Calculated properties

With r²SCAN, we obtain for GaPdY2 (P21/m) a calculated band gap of 0.00 eV.
Calculations on Cs2Au (P63/mmc) with r2SCAN+rVV10 yield a calculated band gap of 0.00 eV.
Experimentally, AlN (wurtzite, P63mc) has a band gap of 6.28 eV (300 K). With HSE, we obtain for AlN (P42/mnm) a calculated band gap of 5.20 eV.
With HSE, we obtain for ScCuBaRaO3Te (P4mm) a calculated band gap of 2.09 eV.